DFT results

Formula; Space group; System; Functional; Remark; 3D migration barrier [eV]
In2O3 (indium(III) oxide); No. 206; Pd hopping between interstitial positions, bixbyite, doubly positive, unpaired electrons: 2; DFT-r2SCAN; "The lowest form's or the saddle's largest moves, in the smaller cell and then in HSE06, add up to over 0.8 Å, so HSE06's value is less sure; If the spin changes on the way, to 0 unpaired electrons, the barrier in r2SCAN could be as low as 1.35 eV; If the spin changes on the way, to 0 unpaired electrons, the barrier in HSE06 could be as low as 1.25 eV"; 1.64